DFT results

Bi<sub>2</sub>Ga<sub>2</sub>InSb (P3m1, trigonal) by r²SCAN → heat of formation -0.1 eV atom⁻¹
tetragonal PTO, ε = +1.6% along [001], all other strain components zero by revPBE → calculated minimum direct energy gap 2.883 eV
Si<sub>5</sub>Sn<sub>7</sub> (Cm, monoclinic) by GGA-PBE → average volume per atom 29 Å^3/atom
WC-type niobium mononitride, [1-100], [11-20] shear strain component = +1.2% by GGA-PBEsol (remark: without LO-TO splitting) → ω<sub>max</sub>(Γ) 548 cm-1
AsLa<sub>2</sub>O<sub>8</sub>Ta (Cm, monoclinic) by HSE06@PBE → calculated energy gap 4.0 eV
MoS<sub>2</sub>Se<sub>2</sub>W (P-6m2, hexagonal), (0001)-plane biaxial strain: -3% by PET-OMAD-S+D3(BJ) (machine-learned potential) → elastic strain energy 28.73 meV/atom, mean in-plane stress (negative in compression) -9.198 GPa
PSbSr (P4/nmm, tetragonal), (001)-plane biaxial strain: +2.4% by PBE+D3 → average volume per atom 30 Å^3/atom
In<sub>7</sub>Te<sub>10</sub> (R32, rhombohedral) by GGA-PBE → heat of formation -0.3 eV atom⁻¹
GaInO<sub>5</sub>Sn (P2/m, monoclinic) by PBE0@PBE → calculated energy gap 3.6 eV
Ag<sub>3</sub>Hf (Pm-3m, cubic) by LDA → density of electronic states g(E) within roughly 0.2 eV on either side of the Fermi level 1.179 states/eV per atom, ⟨v<sub>F</sub>⟩ 3.221 10⁵ m/s, isotropic shear modulus μ (Hill approximation) 22.26 GPa, VRH-averaged elastic modulus E 63.35 GPa, stiffness matrix element C11 148.5 GPa, stiffness matrix element C12 130.9 GPa
CdO<sub>4</sub>Sn<sub>2</sub>Zn (Imm2, orthorhombic), under 3 GPa by rev-vdW-DF2 (remark: doubtful) → directional harmonic mean hole mass ⟨1/m<sub>h</sub>*⟩⁻¹ 0.367 m_0
ZnP<sub>4</sub> (zinc tetraphosphide) (P2<sub>1</sub>/c, monoclinic) by SevenNet-l3i5 (machine-learned potential) → minimum optical phonon frequency ω<sub>min</sub> at the Γ point (imaginary modes negative) -81.89 cm-1
CaH12O6Cl2 (P321) by GGA-PBEsol → average electron effective mass 0.45 m_0
Ta<sub>2</sub>O<sub>5</sub> (tantala) (Cmmm, orthorhombic), (100)-plane biaxial strain: +1% by GGA-PBEsol (remark: without LO-TO splitting) → ω<sub>max</sub>(Γ) 838 cm-1
Ti2NbVSi8 (Pmm2) by revTPSS → density of electronic states g(E) within roughly 0.4 eV on either side of the Fermi level 0.429 states/eV per atom
N<sub>5</sub>Nb<sub>4</sub>Ta (R-3m, rhombohedral), under 3 GPa by GGA-PBE → unit cell dimension a 3.122 Å, cell length c 38.01 Å, theoretical density 9.671 g/cm3, mean distance to the closest neighbouring atom 2.194 Å, smallest first-neighbour distance of tantalum 2.181 Å, maximum first-shell bond length around tantalum 2.181 Å